HSE06 gives CuLuO2 (space group R-3m, rhombohedral) (-1.6% strain applied along the [1-100] axis) a calculated band gap of 3.82 eV.